{"formula": "AgPdF4", "sg": "#12", "xc": "r²SCAN and HSE06", "static dielectric constant": 7}